Crystal  Case  Method  Remark  E(product) − E(separated reactants) [eV]
clean vicinal Si(001)-2×1 with rebonded SB steps  reaction Si3H8(g) → SiH(SiH3)2* + H* (dissociative adsorption) at two neighbouring rebonded atoms at a step's foot (bare Si and bare Si), slab model with a 4.73 nm² lateral cell  HSE06-D3(BJ)//r²SCAN+rVV10  not checked against measurements; a structure isn't fully relaxed; other bonds change too; the steps were kept buckled, though a level form with spins is lower in some methods  -3.09